Calculated properties

When Sc2Si4O11 (space group P2_1/c) is calculated with r2SCAN, the net magnetization is 0.00 μB/atom.

When Sn3InGeTe5 (space group R3m) is calculated with r²SCAN+rVV10, the net magnetization is 0.00 μB/atom.

We ran r2SCAN on LuNa7SeS (space group P3m1) and found that its net magnetization is 0.00 μB/atom.

We ran r2SCAN on GaCu3S4 (space group Pmn2_1) and found that its net magnetization is 0.00 μB/atom.

We ran optB86b-vdW on orthorhombic CuTe and found that its net magnetization is 0.00 μB/atom.

When TiGeO3 (space group R-3) is calculated with r²SCANh, the net magnetization is 0.00 μB/atom.

We ran r2SCAN on SrCo2Al9 (space group I41/amd) and found that its net magnetization is 0.00 μB/atom.

When Bi7Te (space group C2/m) is calculated with r²SCAN+rVV10, the net magnetization is 0.00 μB/atom.

We ran r²SCAN+rVV10 on In4Pt3Pd (space group R3) and found that its net magnetization is 0.00 μB/atom.

When Ga4SnTe9 (space group P4) is calculated with r²SCAN+rVV10, the net magnetization is 0.00 μB/atom.

We ran r2SCAN on Nb3Zr (space group Fm-3m) and found that its net magnetization is 0.00 μB/atom.

We ran HSE06+D3 on ScYO3 (space group R-3) and found that its net magnetization is 0.00 μB/atom.

When BAsO3 (space group R3) is calculated with r²SCAN+rVV10, the net magnetization is 0.00 μB/atom.

We ran r²SCAN+rVV10 on Tm3S4 (space group Pmmm) (remark: 4f moments left out) and found that its net magnetization is 0.00 μB/atom.

We ran LDA on Tc3MoSc2 (space group P6_3/mmc) and found that its net magnetization is 0.00 μB/atom.

We ran r2SCAN on Rh2Si (space group Pnma) and found that its net magnetization is 0.00 μB/atom.